Calculated properties

- AuCu2Ag (space group P4/mmm): EAM (force field) (remark: doubtful: the cell and its end members may not have kept one structure) energy of mixing from AuCu3 and AuAg3 in the Pm-3m structure 21.78 meV/atom
- tetragonal AuCuAg2 (space group No. 123): OFR2 (remark: doubtful: it includes the strain energy of another functional's geometry) energy of mixing from AuCu3 and AuAg3 in the Pm-3m structure 59.27 meV/atom